First-principles data

formula	symmetry	system	theory	result
zinc-blende GaP	F-43m	W on Ga's site, net spin 2 μB at charge +1 and 1 μB at charge 0	HISS	mass-weighted displacement ΔQ between the charge states (+1/0) 1.02 amu^½ Å; largest displacement of an atom between the charge states (+1/0) 0.03 Å
bare Si(100), with buckled dimers (p(2×2))	-	reaction Ti(NMe2)4 → Ti(NMe2)3* + NMe2* (dissociative adsorption), 1.18 nm² cell	r²SCAN+rVV10	zero-point correction to the adsorption energy before reaction 0.08 eV; zero-point correction to the reaction energy (from the separated reactants to the product) 0.05 eV